First-principles data

compound & space group & case & method & result \\
\hline
monoclinic Al$_5$Sb$_3$Te$_3$ & Cm & (33-1) surface plane & r²SCAN & surface energy per unit area 0.53 J/m^2 \\
cubic SnF$_3$ & Fm-3m & - & HSE06 & N$_v$*K* (electrons, HSE06) 4; effective mass m* of electrons along the axis of smallest mass from the HSE06 hybrid functional 0.52 m₀; HSE06 conduction-band effective mass in the heavy-mass direction 0.52 m₀; HSE06 minimum direct CB1–CB2 splitting near the CBM 2.61 eV; assured HSE06 conduction-band complexity factor 4; assured HSE06 electron DOS effective mass 1.30 m₀ \\
monoclinic GeSi$_2$S$_6$ & C2/c & - & Boltzmann equation in r2SCAN+rVV10 & relative coherence contribution to the lattice thermal conductivity at 300 K (BTE, r2SCAN) 6.05 %; max-to-min anisotropy ratio of the phonon thermal conductivity at 300 K from r²SCAN BTE calculations 1.34; lattice contribution to the thermal conductivity along the least conducting axis at 300 K, calculated by solving the BTE with the r²SCAN functional 3.14 W/(m K); mean phonon Γ/ω at 300 K (r2SCAN BTE) 1.22 %; κ$_l$,avg (300 K, phonon BTE, r2SCAN) 3.59 W/(m K) \\
orthorhombic ordered Mg$_{0.75}$Cd$_{0.25}$O & Pmn2$_1$ & - & r2SCAN+rVV10 & maximum directional lattice thermal conductivity at 300 K from the Boltzmann transport equation with r2SCAN 24.51 W/(m K) \\
monoclinic MnNa$_2$GeO$_4$ & Pc & - & r2SCAN+U & shear modulus G 26 GPa; Young's modulus 70 GPa \\
Ag2PbO2 & C2/c & - & r²SCAN & r2SCAN electron-phonon coupling constant λ at a doping of 0.05 electrons per atom 0.495; ω$_{log}$ (r2SCAN, electron doping of 0.05 e/atom) 16.5 meV; T$_c$ (anisotropic, r2SCAN, 0.05 e⁻/atom doping) 1.8 K; r2SCAN superconducting transition temperature at a doping of 0.05 electrons per atom 1.7 K \\
NiFe2Ti3(PO4)6 & R3 & - & r2SCAN+U with the gap of HSE06, with independent particles & film extinction coefficient at 193 nm 0.51; refractive index n of the film at 193 nm 1.73 \\
chalcopyrite magnesium germanium diphosphide & - & (103) surface plane & r2SCAN+rVV10 & surface energy per unit area 1.00 J/m^2 \\
tetragonal Ni$_5$Fe$_4$ & I4/mmm & (301) surface plane & r²SCAN & work function φ 4.92 eV \\
monoclinic Zn$_3$SeS$_2$ & Cc & - & r²SCAN & lattice thermal conductivity along the a axis at 300 K from the Boltzmann transport equation with r2SCAN 18.89 W/(m K); lattice thermal conductivity along the b axis at 300 K (BTE, r2SCAN) 16.52 W/(m K); lattice thermal conductivity κ$_L$ in the c direction at 300 K from the phonon BTE with the r2SCAN functional 18.71 W/(m K); thermal-conductivity-weighted median phonon mean free path at 300 K from r2SCAN BTE calculations 223.0 nm; average lattice thermal conductivity κ$_L$ at 300 K without isotope scattering (Boltzmann transport equation, r2SCAN) 18.80 W/(m K); four-phonon scattering rate of heat-carrying phonons normalized to their total rate at 300 K (Boltzmann equation, r2SCAN functional) 15.0 % \\
LiNbO3-type zinc metagermanate & R3c & - & PBEsol, with the gap widened to HSE06's & ion-clamped dielectric constant (E$_g$ increased to the HSE06 value) 4.2; static dielectric constant with the band gap corrected to the HSE06 value 19.2 \\
AgBi3O6 & P2/m & - & r²SCAN & cell volume per atom 15.3 Å^3/atom \\